Computed values

DFT-HSE06 gives Rb6KO4 (P6_3mc) a theoretical band gap of 0.25 eV.

DFT-r2SCAN predicts that LuZn3 (Pnma) has an electrons per atom (filled shells, Lu 5d) of 3.0, a band centre from the Fermi level (filled shells, Lu 5d) of -2.28 eV, an electrons per atom (filled shells, Lu 4f) of 14, a band centre from the Fermi level (filled shells, Lu 4f) of -5.02 eV, an electrons per atom (filled shells, Zn 3d) of 9.9 and a band centre from the Fermi level (filled shells, Zn 3d) of -7.41 eV.